Computed values

r²SCAN gives Nb3AlC2 [P63/mmc] a volume of 13.4 Å3/atom.